DFT results

crystal & symmetry & functional & result \\
\hline
Be2CoBr6 & C2/c, #15 & r2SCAN+U+rVV10 & electrons per atom (filled shells, Co 3d) 7.3; band centre from the valence band top (filled shells, Co 3d) -3.34 eV; electrons per atom (filled shells, Br 4p) 5.3; band centre from the valence band top (filled shells, Br 4p) -1.80 eV \\
La3NiPd & P2_1/m, #11 & r²SCAN & electrons per atom (filled shells, La 5d) 2.2; band centre from the Fermi level (filled shells, La 5d) -1.59 eV; electrons per atom (filled shells, La 4f) 0.1; band centre from the Fermi level (filled shells, La 4f) -1.62 eV; electrons per atom (filled shells, Ni 3d) 8.9; band centre from the Fermi level (filled shells, Ni 3d) -1.92 eV \\
Au6Sn2Ge & C2/m, #12 & r²SCAN & electrons per atom (filled shells, Au 5d) 9.7; band centre from the Fermi level (filled shells, Au 5d) -4.61 eV; electrons per atom (filled shells, Sn 5s) 1.7; band centre from the Fermi level (filled shells, Sn 5s) -7.18 eV; electrons per atom (filled shells, Sn 5p) 2.6; band centre from the Fermi level (filled shells, Sn 5p) -3.81 eV \\
K2Mg2SbAs & P4mm & r2SCAN+rVV10 & electrons per atom (filled shells, As 4s) 1.8; band centre from the valence band top (filled shells, As 4s) -9.75 eV; electrons per atom (filled shells, As 4p) 4.9; band centre from the valence band top (filled shells, As 4p) -1.57 eV \\
Ba2Ca2Au3 & C2/m, #12 & r²SCAN & electrons per atom (filled shells, Ba 5p) 6.0; band centre from the Fermi level (filled shells, Ba 5p) -14.32 eV; electrons per atom (filled shells, Au 5d) 9.9; band centre from the Fermi level (filled shells, Au 5d) -4.75 eV \\
MnAu4In & P4/mmm, #123 & r²SCAN & electrons per atom (filled shells, In 5p) 2.3; band centre from the Fermi level (filled shells, In 5p) -4.43 eV \\
Tl2TcF7 & C2/c, #15 & r²SCAN & electrons per atom (filled shells, F 2p) 5.5; band centre from the valence band top (filled shells, F 2p) -3.82 eV \\
Cs2AcUS4 & P2/m, #10 & r2SCAN+rVV10 & electrons per atom (filled shells, U 5f) 3.2; band centre from the valence band top (filled shells, U 5f) -0.37 eV; electrons per atom (filled shells, S 3p) 4.8; band centre from the valence band top (filled shells, S 3p) -3.57 eV \\
LaRhPdAl2 & P4/nmm, #129 & r²SCAN & electrons per atom (filled shells, Rh 4d) 8.5; band centre from the Fermi level (filled shells, Rh 4d) -2.80 eV; electrons per atom (filled shells, Al 3p) 2.0; band centre from the Fermi level (filled shells, Al 3p) -2.77 eV \\
Rb4Y3PuO8 & R-3m, #166 & r2SCAN+U & electrons per atom (filled shells, Pu 5f) 5.3; band centre from the valence band top (filled shells, Pu 5f) -0.64 eV; electrons per atom (filled shells, O 2p) 5.0; band centre from the valence band top (filled shells, O 2p) -3.75 eV \\
Cs2HgPdF6 & I4/mmm, #139 & r²SCAN & electrons per atom (filled shells, Cs 5p) 6.0; band centre from the valence band top (filled shells, Cs 5p) -7.26 eV; electrons per atom (filled shells, Hg 5d) 9.8; band centre from the valence band top (filled shells, Hg 5d) -5.92 eV; electrons per atom (filled shells, Pd 4d) 8.4; band centre from the valence band top (filled shells, Pd 4d) -1.39 eV \\
LaIr4Ga6 & P-6m2, #187 & r²SCAN & electrons per atom (filled shells, Ga 4s) 1.1; band centre from the Fermi level (filled shells, Ga 4s) -6.84 eV; electrons per atom (filled shells, Ga 4p) 2.0; band centre from the Fermi level (filled shells, Ga 4p) -4.08 eV \\
Cs3BaSr2Cl9 & P-3m1, #164 & r2SCAN+rVV10 & electrons per atom (filled shells, Cs 5p) 6.0; band centre from the valence band top (filled shells, Cs 5p) -6.21 eV; electrons per atom (filled shells, Ba 5p) 6.0; band centre from the valence band top (filled shells, Ba 5p) -9.87 eV; electrons per atom (filled shells, Cl 3p) 5.8; band centre from the valence band top (filled shells, Cl 3p) -0.72 eV \\
Sr2SeBr2 & R-3m, #166 & r2SCAN+rVV10 & electrons per atom (filled shells, Se 4p) 5.5; band centre from the valence band top (filled shells, Se 4p) -0.66 eV; electrons per atom (filled shells, Br 4p) 5.8; band centre from the valence band top (filled shells, Br 4p) -1.71 eV \\
Sr3Ir4Sn4 & I-43m, #217 & r²SCAN & electrons per atom (filled shells, Ir 5d) 8.2; band centre from the Fermi level (filled shells, Ir 5d) -2.61 eV; electrons per atom (filled shells, Sn 5s) 1.5; band centre from the Fermi level (filled shells, Sn 5s) -7.82 eV; electrons per atom (filled shells, Sn 5p) 3.1; band centre from the Fermi level (filled shells, Sn 5p) -2.94 eV \\
Pd4Cu5As & C2/m, #12 & r²SCAN & electrons per atom (filled shells, Pd 4d) 9.4; band centre from the Fermi level (filled shells, Pd 4d) -3.23 eV; electrons per atom (filled shells, Cu 3d) 9.8; band centre from the Fermi level (filled shells, Cu 3d) -2.56 eV; electrons per atom (filled shells, As 4s) 1.7; band centre from the Fermi level (filled shells, As 4s) -12.01 eV \\
NaLi2BO3 & P2_1/c, #14 & r²SCAN & electrons per atom (filled shells, B 2p) 1.1; band centre from the valence band top (filled shells, B 2p) -4.15 eV; electrons per atom (filled shells, O 2p) 5.2; band centre from the valence band top (filled shells, O 2p) -2.44 eV \\
Tl2PbMnO6 & R3, #146 & r²SCAN & electrons per atom (filled shells, Pb 6p) 0.9; band centre from the valence band top (filled shells, Pb 6p) -3.89 eV; electrons per atom (filled shells, Mn 3d) 4.8; band centre from the valence band top (filled shells, Mn 3d) -3.57 eV; electrons per atom (filled shells, O 2p) 4.9; band centre from the valence band top (filled shells, O 2p) -3.10 eV \\
BaFeMo2O8 & C2/m, #12 & r2SCAN+U & electrons per atom (filled shells, Ba 5p) 5.9; band centre from the valence band top (filled shells, Ba 5p) -12.54 eV; electrons per atom (filled shells, Fe 3d) 6.1; band centre from the valence band top (filled shells, Fe 3d) -3.51 eV; electrons per atom (filled shells, Mo 4d) 3.4; band centre from the valence band top (filled shells, Mo 4d) -5.76 eV \\
GaPOS3 & P1, #1 & r²SCAN & electrons per atom (filled shells, O 2p) 4.9; band centre from the valence band top (filled shells, O 2p) -4.25 eV; electrons per atom (filled shells, S 3p) 4.4; band centre from the valence band top (filled shells, S 3p) -2.18 eV \\
Ce6RuBr10 & P-1, #2 & r2SCAN+U & electrons per atom (filled shells, Ce 5d) 1.8; band centre from the valence band top (filled shells, Ce 5d) -3.25 eV; electrons per atom (filled shells, Ce 4f) 1.2; band centre from the valence band top (filled shells, Ce 4f) -1.43 eV; electrons per atom (filled shells, Ru 4d) 7.2; band centre from the valence band top (filled shells, Ru 4d) -2.37 eV \\
NiIr2Cu & P4mm, #99 & r²SCAN & electrons per atom (filled shells, Ni 3d) 8.8; band centre from the Fermi level (filled shells, Ni 3d) -1.88 eV; electrons per atom (filled shells, Ir 5d) 7.9; band centre from the Fermi level (filled shells, Ir 5d) -3.89 eV; electrons per atom (filled shells, Cu 3d) 9.7; band centre from the Fermi level (filled shells, Cu 3d) -2.94 eV \\
CeRh2Si & Cmcm, #63 & r²SCAN & electrons per atom (filled shells, Ce 5d) 2.1; band centre from the Fermi level (filled shells, Ce 5d) -2.64 eV; electrons per atom (filled shells, Ce 4f) 1.1; band centre from the Fermi level (filled shells, Ce 4f) -0.52 eV; electrons per atom (filled shells, Rh 4d) 8.4; band centre from the Fermi level (filled shells, Rh 4d) -2.81 eV \\
C6H2Br2Cl3NO & P21/c & r2SCAN+rVV10 & electrons per atom (filled shells, C 2p) 2.4; band centre from the valence band top (filled shells, C 2p) -5.39 eV; electrons per atom (filled shells, H 1s) 0.6; band centre from the valence band top (filled shells, H 1s) -7.43 eV; electrons per atom (filled shells, O 2p) 4.6; band centre from the valence band top (filled shells, O 2p) -3.94 eV \\
Ba2Bi2O5 & P4/mmm, #123 & r²SCAN & electrons per atom (filled shells, O 2p) 5.1; band centre from the Fermi level (filled shells, O 2p) -3.79 eV \\
Rb2Ag(CO3)2 & C2/m & r²SCAN & electrons per atom (filled shells, Rb 4p) 6.0; band centre from the valence band top (filled shells, Rb 4p) -9.43 eV; electrons per atom (filled shells, Ag 4d) 9.5; band centre from the valence band top (filled shells, Ag 4d) -3.40 eV; electrons per atom (filled shells, C 2p) 1.4; band centre from the valence band top (filled shells, C 2p) -6.43 eV \\
Ti6CN5 & C2/m & r²SCAN & electrons per atom (filled shells, Ti 3d) 2.5; band centre from the Fermi level (filled shells, Ti 3d) -4.06 eV; electrons per atom (filled shells, C 2p) 3.4; band centre from the Fermi level (filled shells, C 2p) -4.18 eV; electrons per atom (filled shells, N 2p) 4.2; band centre from the Fermi level (filled shells, N 2p) -5.34 eV \\
Nb2IrSe6 & C2/m, #12 & r2SCAN+rVV10 & electrons per atom (filled shells, Ir 5d) 7.7; band centre from the Fermi level (filled shells, Ir 5d) -4.19 eV; electrons per atom (filled shells, Nb 4d) 4.0; electrons per atom (filled shells, Se 4p) 4.3; band centre from the Fermi level (filled shells, Se 4p) -3.92 eV \\
Tb3Cu4Sn4 & Immm, #71 & r²SCAN & electrons per atom (filled shells, Tb 5d) 2.3; band centre from the Fermi level (filled shells, Tb 5d) -2.36 eV; electrons per atom (filled shells, Cu 3d) 9.7; band centre from the Fermi level (filled shells, Cu 3d) -3.14 eV; electrons per atom (filled shells, Sn 5s) 1.4; band centre from the Fermi level (filled shells, Sn 5s) -7.88 eV \\
Zr6In2H & Fm-3m, #225 & r²SCAN & electrons per atom (filled shells, Zr 4d) 3.1; band centre from the Fermi level (filled shells, Zr 4d) -1.50 eV; electrons per atom (filled shells, In 5s) 1.1; band centre from the Fermi level (filled shells, In 5s) -6.28 eV; electrons per atom (filled shells, In 5p) 2.5; band centre from the Fermi level (filled shells, In 5p) -2.34 eV \\
Rb3NaCe2Te6 & C2/m & r2SCAN+rVV10 & electrons per atom (filled shells, Rb 4p) 6.0; band centre from the valence band top (filled shells, Rb 4p) -10.65 eV; electrons per atom (filled shells, Ce 5d) 2.1; electrons per atom (filled shells, Ce 4f) 1.1; band centre from the valence band top (filled shells, Ce 4f) -0.34 eV; electrons per atom (filled shells, Te 5s) 1.7 \\
Ba3Te2F2 & C2/m, #12 & r2SCAN+rVV10 & electrons per atom (filled shells, F 2p) 5.7; band centre from the valence band top (filled shells, F 2p) -5.17 eV \\